Q: What does PBEsol ΔSCF on r2SCAN+rVV10 geometries give for a surface Ru atom (bonded to O and 9 Ru, and to In of the adsorbate; 1.2 Å below the adsorbate-free surface's top heavy atom; one of 3 alike) beside intact adsorbed InCl3 on Ru(0001)-p(2×2)-O (θ = 1/4, hcp sites) (at a coverage of 0.99/nm²) (remark: its lab check passed, but had no case like this; partly dissociated, with a bond stretched by over 18%; at best metastable, as a reacted form is lower)?
A: The Ru 3d5/2 core-electron binding energy (CEBE) from E<sub>F</sub> on a scale anchored to one measured line is 280.00 eV and the Ru 3d5/2 core-level shift with respect to the substrate line is 0.01 eV.